r²SCAN+rVV10 gives Br6NaRb2Ru [I4/m, #87] a shear modulus of 7 GPa and a Young's modulus of 20 GPa.
r²SCAN gives the (0001) face of N2NaO2Zr3 [P63/mmc, #194] a work function of 2.97 eV.
r²SCAN predicts that Li2UMo2O10 [P-1] has a B_0 of 23 GPa.
r²SCAN+rVV10 gives AlB2-type B2Ca a heat of formation of -0.23 eV atom⁻¹.
a search for surface states (r²SCAN) gives Cu3Ga3P8S4Si5 [P1, #1] (remark: may differ on a face or cut of like energy; a learned potential puts a cut that couldn't be used 0.08 J/m² lower) a calculated extent of unoccupied surface states into the band gap of 0.96 eV, a calculated energy by which filled surface states extend into the bandgap of 0.42 eV and a calculated portion of the bandgap spanned by surface states of 1.38 eV.
r²SCAN predicts that CuGa11Ti4 [I4/mmm, #139] has a heat of formation of -0.38 eV atom⁻¹.
r²SCAN+rVV10 predicts that Zr(CO3)(OH)2 [P21, #4] has an atomic volume of 8.3 Å3/atom.
r²SCAN gives N7Sc2Ti6 [P4332, #212] a B_0 of 231 GPa.
r²SCAN predicts that X2-Lu2SiO5 [C2/c] has a mass density of 7.42 g cm⁻³, a decomposition energy (negative if stable) of -10 meV atom⁻¹ and a cohesive energy of the solid of 7.06 eV atom⁻¹. In the lab, it shows a density of 7.4 g/cm³.
r²SCAN gives the (0001) face of Br6MgPd [P-31c, #163] a surface energy σ of 0.03 J/m2.
r²SCAN+rVV10 gives Cd2Hg2MgSe5 [I-4m2, #119] a net magnetic moment μ of 0.00 μB/atom.
an optimally tuned hybrid (PBE-based) gives AlSc2Se4Si [P-3m1, #164] a tuned SR EXX fraction of 27.0 % and a spatial spread of the Wannier orbital on which the hybrid functional is tuned of 2.10 Å².